Computed values

formula  method  result
CH₄ adsorbed at the Ca site of MgO(001)  PBE-D3  distance from the site 3.02 Å
PH₃ adsorbed at the Zn site of MgO(001) under +1% strain  PBE-D3  distance from the site 2.70 Å; shift of the vacuum level -0.41 eV
N2 on NaF(001) at −1% strain  PBE-D3  distance from the site 2.68 Å; shift of the vacuum level -0.029 eV